DFT results

crystal & functional & result & measured \\
\hline
WC-type MoC & SevenNet-0 (machine-learned potential) & arithmetic mean of the Voigt and Reuss shear moduli 135.9 GPa; VRH Young's modulus 361.3 GPa; c$_{11}$ 469.3 GPa; c$_{12}$ 258.9 GPa; c$_{13}$ 262.2 GPa; c$_{33}$ 725.9 GPa & - \\
fcc Ti & GFN1-xTB (tight binding) & arithmetic mean of the Voigt and Reuss shear moduli 60.68 GPa; VRH Young's modulus 160.6 GPa; E − E$_{hcp}$ -11.85 meV per atom & Ti (P63/mmc): shear modulus = 45 GPa (298 K, annealed), Young's modulus = 103 GPa (in compression) \\